DFT results

Task: estimate the PBEsol ΔSCF on r²SCAN+rVV10 geometries result for a C atom (in a molecule with no bond to the surface; bonded to H, 2 C and Hf; one of 8 alike) of intact adsorbed Hf(MeCp)2Me(OMe) on β-Si3N4(0001) with 6.0 NH2 and 6.0 NH per nm² (coverage 0.67 per nm²) (remark: not checked against measurements).
Answer: core-level C 1s binding-energy shift (relative to C bonded to H, 2 C and Hf in gaseous Hf(MeCp)2Me(OMe), a mean over 8 such atoms) -1.01 eV

Task: estimate the RPBE ΔSCF on r²SCAN+rVV10 geometries result for a C atom (in C11H10Co2O5; bonded to 2 C and 2 Co) of the adsorbed product of the step CCTBA → CO* + C11H10Co2O5* (CCTBA dissociates at its Co-C bond) on clean TiN(100) surface (coverage 0.86 per nm²) (remark: not checked against measurements; the product may have lower forms; a charge-transfer final state, so the main line may lie higher).
Answer: core-level C 1s binding-energy shift (relative to C bonded to 2 C and 2 Co in gaseous CCTBA, after adding the adsorbate-free surface's work function) -3.27 eV

Task: estimate the HSE06 ΔSCF on r²SCAN+rVV10 geometries result for a C atom (in C5H16NSi, which has no bond to the surface; bonded to 3 H and Si; C-Si 1.85 Å; one of 2 alike) of reacted SiMe3(NMe2) (turned into C5H16NSi (with H from the slab, with no bond to the surface)) on α-quartz SiO₂(101̄0) (vicinal silanol density 7.6 nm⁻²) (coverage 0.76 per nm²) (remark: not checked against measurements; other products may be lower).
Answer: ΔBE(C 1s) vs. C bonded to 3 H and 1 Si in Me3SiNMe2(g) 0.77 eV

Task: estimate the r²SCAN ΔSCF on r²SCAN+rVV10 geometries result for a C atom (in C3H9Si; bonded to 3 H and Si; one of 3 alike) of the adsorbed product of the step SiMe3(NMe2) → SiMe3* + NMe2* on clean InAs(110) surface (coverage 0.64 per nm²) (remark: not checked against measurements; the product may have lower forms).
Answer: ΔBE(C 1s) vs. C bonded to 3 H and 1 Si in Me3SiNMe2(g) -0.88 eV, ΔBE_initial(C 1s) vs. C bonded to 3 H and Si in SiMe3(NMe2)(g) 0.77 eV and C 1s final-state shift relative to C bonded to 3 H and Si in gas-phase DMATMS -1.65 eV

Q: What does r²SCAN ΔSCF on r²SCAN+rVV10 geometries give for a C atom (bonded to 3 H and C; one of 3 alike) of intact adsorbed (2,4-dimethylpentadienyl)(ethylcyclopentadienyl)ruthenium on clean Mo(110) surface (coverage 0.89 per nm²) (remark: not checked against measurements; partly dissociated, with a bond stretched by over 18%; the hole is probably overscreened in this small cell; a charge-transfer final state, so the main line may lie higher)?
A: The core-level C 1s binding-energy shift (relative to C bonded to 3 H and C in gaseous Ru(EtCp)(dmpd), C-C 1.50 Å, after adding the adsorbate-free surface's work function) is 0.03 eV and the final-state (screening) part of the C 1s shift (relative to C bonded to 3 H and C in gaseous Ru(EtCp)(dmpd), C-C 1.50 Å, after adding the adsorbate-free surface's work function) is -1.36 eV.

Q: What does HSE06 ΔSCF on r²SCAN+rVV10 geometries give for a C atom (in C2H5; bonded to 2 H and C, and to Zn of the surface) of reacted AlEt3 (split into C4H10Al (on O) and C2H5 (on Zn)) on hydroxylated wurtzite ZnO(0001), with 5.6 bridging OH per nm² (coverage 0.92 per nm²) (remark: not checked against measurements; the slab has an unscreened polarization field; other products may be lower)?
A: The C 1s binding energy minus that of C with bonds to 2 H, C and Al in triethylaluminium vapour is -2.97 eV.

Q: What does PBEsol ΔSCF on r²SCAN+rVV10 geometries give for a C atom (bonded to 2 H, N and C) of intact adsorbed AlH3(NEtMe2) on (0001)-oriented α-Al₂O₃ with its surface hydroxylated to 15.3 bridging OH per nm² (coverage 0.73 per nm²) (remark: not checked against measurements)?
A: The core-level C 1s binding-energy shift (relative to C bonded to 2 H, N and C in gaseous AlH3(NEtMe2)) is -1.18 eV.

Task: estimate the HSE06 ΔSCF on r²SCAN+rVV10 geometries result for a C atom (in C5H7O2; bonded to 3 H and C; one of 2 alike) of reacted acetylacetone (enol) (split into C5H7O2 (on Zr) and H (on O)) on bare (1̄11) surface of monoclinic ZrO₂ (coverage 0.75 per nm²) (remark: not checked against measurements; other products may be lower).
Answer: C 1s BE shift relative to the free Hacac molecule (C bonded to 3 H and C), 2-atom average -0.91 eV

Task: estimate the RPBE ΔSCF on r²SCAN+rVV10 geometries result for a C atom (in C2H6N; bonded to 3 H and N; one of 2 alike) of reacted Sn(NMe2)4 (split into C6H18N3Sn (on Ni and Si) and C2H6N (on Si)) on NiSi(010) (clean surface, Pnma indexing, b = shortest axis) (coverage 0.44 per nm²) (remark: not checked against measurements; the thin slab distorts; the surface is metastable, as it has a lower form; other products may be lower).
Answer: vacuum-referenced C 1s binding-energy shift (using the adsorbate-free surface work function) relative to C bonded to 3 H and N in gaseous Sn(NMe2)4 -1.02 eV

Q: What does RPBE ΔSCF on r²SCAN+rVV10 geometries give for a C atom (bonded to 3 H and Si; one of 3 alike) of intact adsorbed SiMe3(OH) on Ir(111), with a quarter layer of O in fcc hollows (2×2) (coverage 0.98 per nm²) (remark: not checked against measurements)?
A: The core-level C 1s binding-energy shift (relative to C bonded to 3 H and Si in gaseous SiMe3(OH), after adding the adsorbate-free surface's work function) is -0.52 eV.

Task: estimate the HSE06 ΔSCF on r²SCAN+rVV10 geometries result for a C atom (in C4H10Al; bonded to 2 H, C and Al, and to Hf of the surface) of reacted AlEt3 (split into C4H10Al (on Hf and O) and C2H5 (on Hf)) on bare (001) surface of monoclinic HfO₂ (coverage 0.95 per nm²) (remark: not checked against measurements; the surface is metastable, as it has a lower form; other products may be lower).
Answer: C 1s binding energy minus that of C with bonds to 2 H, C and Al in triethylaluminium vapour -0.49 eV

Task: estimate the RPBE ΔSCF on r²SCAN+rVV10 geometries result for a C atom (bonded to H, 2 C and Hf; C-C 1.43 to 1.46 Å, C-Hf 2.38 Å) of intact adsorbed Hf(MeCp)2Me(OMe) on clean Ru(0001) surface (coverage 0.63 per nm²) (remark: not checked against measurements; partly dissociated, with a bond stretched by over 18%; at best metastable, as a reacted form is lower).
Answer: core-level C 1s binding-energy shift (relative to C bonded to H, 2 C and Hf in gaseous Hf(MeCp)2Me(OMe), a mean over 4 such atoms, after adding the adsorbate-free surface's work function) -0.94 eV

Q: What does HSE06 ΔSCF on r²SCAN+rVV10 geometries give for a C atom (in C2H6N; bonded to 3 H and N; one of 2 alike) of the adsorbed product of the step Ti(NMe2)4 → Ti(NMe2)3* + NMe2* on bare InP(110) (coverage 0.68 per nm²) (remark: not checked against measurements; the product may have lower forms)?
A: The shift of the C 1s binding energy relative to C bonded to 3 H and N in gaseous Ti(NMe2)4, mean over 8 alike atoms is -1.19 eV.

Q: What does HSE06 ΔSCF on r²SCAN geometries give for C on O's site next to Ti on Hf's site in HfZrO4 (space group Pc) (polar orthorhombic phase, Hf and Zr in alternate (001) planes, charge -2, on the O site with 2 Hf at 2.12 to 2.24 Å and 2 Zr at 2.15 to 2.26 Å, atom: C with 1 Ti at 1.88 Å, 2 Zr at 2.16 to 2.21 Å and 1 Hf at 2.21 Å, part of the defect) (remark: such values missed their lab check)?
A: The C 1s core-level shift with respect to C_O in the -2 charge state is 0.56 eV.

Task: estimate the r²SCAN ΔSCF on r²SCAN+rVV10 geometries result for a C atom (in C2H3O2; bonded to 3 H and C) of reacted acetic acid (split into C2H3O2 (on Y) and H (on O)) on fluorinated bixbyite-type Y₂O₃(111) with 3.1 F atoms/nm² in bridge sites (coverage 0.52 per nm²) (remark: not checked against measurements; other products may be lower).
Answer: ΔEB(C 1s) relative to C coordinated by 3 H and one C in AcOH gas -1.16 eV, ΔBE_initial-state(C 1s) vs. C bonded to 3 H and C in AcOH(g) -0.12 eV and core-hole screening contribution to the C 1s binding energy shift with respect to C bound to 3 H and another C in gaseous AcOH -1.04 eV

Q: What does PBEsol ΔSCF on r²SCAN+rVV10 geometries give for a C atom (bonded to H and 2 C, and to Ta of the surface; C-C 1.39 to 1.52 Å, C-surface Ta 2.47 Å) of intact adsorbed Ru(EtCp)2 on bare cubic TaN(100), distorted (coverage 0.65 per nm²) (remark: not checked against measurements; the thin slab distorts; the surface is metastable, as it has a lower form; a lower magnetic state wasn't used; partly dissociated, with a bond stretched by over 18%; the slab is probably too thin, so it may be 0.4 eV off; a bond of the surface opens)?
A: The ΔEB(C 1s) after adding the work function Φ of the adsorbate-free surface, relative to C bound to H, 2 C and Ru in gaseous (EtCp)2Ru (1.43, 1.43 and 2.18 Å from its non-H neighbors) is -2.34 eV.

Task: estimate the r²SCAN ΔSCF on r²SCAN+rVV10 geometries result for a C atom (in C4H10O2P; bonded to 2 H, C and P) of reacted BuPO3H2 (split into C4H10O2P (on W) and OH (on W)) on bare W(110) (coverage 0.67 per nm²) (remark: not checked against measurements; other products may be lower).
Answer: core-level C 1s binding-energy shift (relative to C bonded to 2 H, C and P in gaseous BuPO3H2, after adding the adsorbate-free surface's work function) -1.13 eV, initial-state part of the C 1s shift (relative to C bonded to 2 H, C and P in gaseous BuPO3H2, after adding the adsorbate-free surface's work function) 1.05 eV and final-state (screening) part of the C 1s shift (relative to C bonded to 2 H, C and P in gaseous BuPO3H2, after adding the adsorbate-free surface's work function) -2.18 eV

Task: estimate the r²SCAN ΔSCF result for B on N's site next to C on N's site in h-BN (space group P63/mmc) (at the measured lattice, charge +3, atom: C with 4 B at 1.54 to 1.59 Å, part of the defect) (remark: such values missed their lab check).
Answer: C 1s core-level shift with respect to C_N in the -1 charge state 6.15 eV, initial-state contribution to the C 1s core-level shift relative to substitutional C on the N site in charge state -1 6.09 eV and final-state screening term in ΔEB(C 1s) relative to C_N(q = -1) 0.06 eV

Task: estimate the r²SCAN ΔSCF on r²SCAN+rVV10 geometries result for a C atom (in a molecule with no bond to the surface; bonded to O and 2 C) of intact adsorbed acetone on (OH + H)/Si(100)-(2×1) (one pair per dimer, all OH on one side of the row) (coverage 0.85 per nm²) (remark: not checked against measurements; the surface is metastable, as it has a lower form; at best metastable, as a reacted form is lower; less sure, as electrons probably drifted into a level that the hole pulls down; a charge-transfer final state, so the main line may lie higher).
Answer: core-level C 1s binding-energy shift (relative to C bonded to O and 2 C in gaseous acetone) -1.92 eV and final-state (screening) part of the C 1s shift (relative to C bonded to O and 2 C in gaseous acetone) -3.46 eV

Q: What does PBEsol ΔSCF on r²SCAN+rVV10 geometries give for a C atom (bonded to 3 H and Al) of intact adsorbed AlMe2Cl on clean Co(0001) surface (coverage 1.19 per nm²) (remark: not checked against measurements; partly dissociated, with a bond stretched by over 18%; at best metastable, as a reacted form is lower; the hole is probably overscreened in this small cell)?
A: The vacuum-referenced C 1s BE shift (adsorbate-free substrate's work function added) from the vapor-phase Me2AlCl value for C with bonds to 3 H and Al is -1.30 eV.

Q: What does r²SCAN ΔSCF on r²SCAN+rVV10 geometries give for a C atom (in C5MoO5; bonded to O and Mo) of reacted Mo(CO)6 (split into C5MoO5 (on Cu) and CO (on Cu)) on clean Cu(100) surface (coverage 0.99 per nm²) (remark: not checked against measurements; other products may be lower; a charge-transfer final state, so the main line may lie higher)?
A: The C 1s core-level shift (work function of the adsorbate-free surface added) with respect to C bound to O and Mo in gaseous molybdenum hexacarbonyl is -2.63 eV and the final-state (screening) part of the C 1s shift (relative to C bonded to O and Mo in gaseous hexacarbonylmolybdenum, after adding the adsorbate-free surface's work function) is -2.46 eV.

Q: What does HSE06 ΔSCF on r²SCAN geometries give for P_{C}-Va_{Si} in 4H-carborundum (4H polytype, charge -3, on the Si site with 4 C at 1.88 to 1.89 Å and the C site with 4 Si at 1.89 Å, atom: C with 3 Si at 1.78 Å, 2.1 Å from the defect) (remark: such values missed their lab check)?
A: The ΔEB(C 1s) relative to the same site in the perfect lattice is -3.00 eV and the C 1s XPS chemical shift vs. the mean of all carbon sites in the defect-free crystal is -3.02 eV.

Q: What does PBEsol ΔSCF on r²SCAN+rVV10 geometries give for a C atom (in C2H5Zn; bonded to 3 H and C) of the adsorbed product of the step ZnEt2 → ZnEt* + Et* on clean Ag(111) surface (coverage 0.87 per nm²) (remark: not checked against measurements; the product may have lower forms; a charge-transfer final state, so the main line may lie higher)?
A: The C 1s CLS (reference: C bonded to 3 H and C in gas-phase Et2Zn, work function φ of the adsorbate-free surface added) is -1.38 eV.

Q: What does HSE06 ΔSCF on r²SCAN+rVV10 geometries give for a C atom (in C8H20N2OTa; bonded to 3 H and C; one of 5 alike) of the adsorbed product of the step O-Ta(NtBu)(NEt2)2* + H2O → O-Ta(NtBu)(NEt2)(OH)* + HNEt2 (earlier: Ta(NtBu)(NEt2)3 binds at O-H and loses NEt2 as HNEt2) on hydroxyl-covered hexagonal La₂O₃(0001) bearing 10.0 OH groups per square nanometer (coverage 0.83 per nm²) (remark: not checked against measurements; one of several forms of this termination; the surface is metastable, as it has a lower form; the product may have lower forms; a little less sure, as it converged slowly)?
A: The core-level C 1s binding-energy shift (relative to C bonded to 3 H and C in gaseous Ta(NtBu)(NEt2)3, C-C 1.53 Å) is -1.31 eV.